formula	space group	theory	result
lanthanum molybdenum oxide (La7Mo7O30)	R-3, no. 148	r²SCAN+U	conduction-band effective mass parallel to the ab plane 2.8 m_0; electron effective mass along [001] 1.4 m_0
barium magnesium mercury fluoride (BaMgHgF6)	Imma, no. 74	DFT (r2SCAN)	electron effective mass along b 0.62 m_0; electron mass parallel to the a-axis 0.70 m_0; electron effective mass along [001] 0.77 m_0
C16H36I8N4O4Pb3	P-1	r²SCAN+rVV10	electron effective mass along a direction 17° from [101] 3.4 m_0; electron effective mass along a direction 6° from [1−1−1] 6.4 m_0; electron effective mass along a direction 12° from [11−1] 17 m_0
(HCl)2(Br2)	P-1	r²SCAN+rVV10	conduction-band effective mass 26° off the ac-plane normal 0.83 m_0; electron eff. mass (22° off the (100) normal) 9.9 m_0; effective electron mass at 13° to the c direction 28 m_0
potassium iron fluoride (K2FeF4)	I4/mmm, no. 139	r²SCAN+U	conduction-band effective mass parallel to the ab plane 0.54 m_0; electron effective mass along [001] 0.62 m_0
Mn(PO4)(OH)	P-1, no. 2	r²SCAN+U	electron effective mass along [001] 0.60 m_0; electron effective mass along a direction 21° from [1−10] 42 m_0
Sr2Mg(BO3)2	R-3m, no. 166	DFT (r2SCAN)	conduction-band effective mass parallel to the ab plane 0.71 m_0; electron effective mass along [001] 0.35 m_0
C9H9N3O5	P-1, no. 2	r²SCAN+rVV10	electron mass parallel to the a-axis 1.4 m_0; effective electron mass at 10° to the c direction 18 m_0
barium strontium calcium telluride (Ba2Sr3CaTe6)	C2/m, no. 12	r²SCAN+rVV10	electron effective mass along b 0.34 m_0; electron effective mass along [001] 0.34 m_0; me* (⊥ bc) 0.46 m_0
Li3RaP2	C2/m	DFT (r2SCAN)	electron effective mass along [001] 0.35 m_0; electron effective mass along b 0.72 m_0; me* (⊥ bc) 3.7 m_0
Tl2PtU3O12	R-3m	DFT (r2SCAN)	conduction-band effective mass parallel to the ab plane 15 m_0; electron effective mass along [001] 37 m_0
Na3Cd2Cl7	Cmc21	DFT (r2SCAN)	electron effective mass along [001] 0.47 m_0; electron effective mass along b 0.51 m_0; electron mass parallel to the a-axis 0.55 m_0
K2CaCu6O2(AsO4)4	C2, no. 5	DFT (r2SCAN)	electron effective mass along [001] 2.2 m_0
GeSb2Te4	Pbam, no. 55	r²SCAN+rVV10	electron effective mass along b 0.21 m_0; electron effective mass along [001] 0.38 m_0; electron mass parallel to the a-axis 0.42 m_0
defect stannite ZnIn2Se4	I-42m	r²SCAN+rVV10	conduction-band effective mass parallel to the ab plane 0.14 m_0; electron effective mass along [001] 0.19 m_0
LiLaNp2O8	Cmmm	DFT (r2SCAN)	electron effective mass along [001] 2.2 m_0
vanadium fluoride (VF4)	Pmna, no. 53	r²SCAN+U+rVV10	electron mass parallel to the a-axis 18 m_0; electron effective mass along [001] 25 m_0; electron effective mass along b 34 m_0
Sn4(C2O4)(PO4)2	P21/c, no. 14	DFT (r2SCAN)	electron mass parallel to the a-axis 4.7 m_0
KP2HS6	C2/c, no. 15	r²SCAN+rVV10	effective electron mass at 5° to the c direction 0.57 m_0; electron eff. mass (5° off the (100) normal) 0.80 m_0; electron effective mass along b 1.9 m_0
Li4MnNbW2O12	P1, no. 1	r²SCAN+U	effective mass of electrons at an angle of 17° to the crystallographic b axis 0.47 m_0; effective electron mass at 17° to the a direction 0.54 m_0
lithium silver gallium fluoride (LiAgGaF5)	C2/c, no. 15	DFT (r2SCAN)	electron eff. mass (12° off the (100) normal) 0.53 m_0; electron effective mass along b 0.58 m_0; effective electron mass at 12° to the c direction 0.64 m_0
sodium manganese titanium sulfide (Na2Mn2TiS6)	C2/m, no. 12	DFT (r2SCAN)	electron effective mass along b 1.7 m_0; electron eff. mass (12° off the (100) normal) 2.7 m_0; effective electron mass at 12° to the c direction 8.2 m_0
potassium chromium plutonium sulfide (K3CrPu2S6)	C2/m, no. 12	DFT (r2SCAN)	electron mass parallel to the a-axis 1.9 m_0; electron effective mass along b 2.3 m_0; effective electron mass along c* 18 m_0
Na3LiTl4Br8	R-3m	r²SCAN+rVV10	conduction-band effective mass parallel to the ab plane 0.58 m_0; electron effective mass along [001] 0.44 m_0
radium strontium bromide (RaSr3Br8)	I4/mmm, no. 139	r²SCAN+rVV10	conduction-band effective mass parallel to the ab plane 0.36 m_0; electron effective mass along [001] 0.37 m_0
gallium iodide (GaI2)	C2/m, no. 12	r²SCAN+rVV10	electron eff. mass (3° off the (100) normal) 0.26 m_0; effective electron mass at 3° to the c direction 0.41 m_0; electron effective mass along b 0.64 m_0
C15H13FN2O	C2, no. 5	r²SCAN+rVV10	electron effective mass along b 1.7 m_0; electron effective mass me* at 24° from the (001) normal 3.1 m_0; me* along [10−1] 20 m_0
Na2MgPo2	Ibam	r²SCAN+rVV10	electron effective mass along [001] 0.14 m_0; electron mass parallel to the a-axis 0.15 m_0; electron effective mass along b 0.15 m_0
samarium dysprosium erbium nitride (SmDyEr2N4)	P2/m, no. 10	DFT (r2SCAN)	electron effective mass along a direction 4° from [10−1] 0.18 m_0; electron mass transverse to that direction 0.19 m_0
Tl2Cu2NpS4	C2/m	DFT (r2SCAN)	electron effective mass along b 2.4 m_0; electron effective mass along a direction 28° from [101] 3.1 m_0; electron effective mass along a direction 7° from [10−1] 8.1 m_0
CsVSe2S	P-1, no. 2	r²SCAN+rVV10	effective electron mass at 2° to the a direction 2.2 m_0; effective electron mass at 15° to the c direction 15 m_0; conduction-band effective mass 13° off the ac-plane normal 48 m_0
C3H5N2O4PZn	P21/c, no. 14	r²SCAN+rVV10	effective electron mass at 7° to the a direction 2.7 m_0; electron effective mass me* at 7° from the (001) normal 3.2 m_0; electron effective mass along b 4.7 m_0